First-principles data

Task: estimate the r2SCAN+rVV10 result for NaCaSb [P4/nmm].
Answer: net magnetic moment μ 0.0 μB per atom

Task: estimate the r2SCAN+rVV10 result for smirnite (Bi₂O₂(TeO₃)).
Answer: net magnetic moment μ 0.0 μB per atom

Q: What does r2SCAN+rVV10 give for DyAl₃C₃ [Pnma] (remark: 4f moments left out)?
A: The net magnetic moment μ is 0.0 μB per atom.

Task: estimate the r2SCAN+rVV10 result for RbBa2PCl2 [P-3m1].
Answer: net magnetic moment μ 0.0 μB per atom

Q: What does r2SCAN give for Ti₃₁N₃₈ [P4̄m2]?
A: The net magnetic moment μ is 0.0 μB per atom.

Task: estimate the r2SCAN result for Sr₂Mg₂As₂Se [R3̄m].
Answer: net magnetic moment μ 0.0 μB per atom

Q: What does r2SCAN+rVV10 give for Ba₂PaSb₃ [C2/m]?
A: The net magnetic moment μ is 0.0 μB per atom.

Task: estimate the r2SCAN+rVV10 result for CsFeTe₂ [I4/mcm].
Answer: net magnetic moment μ 0.0 μB per atom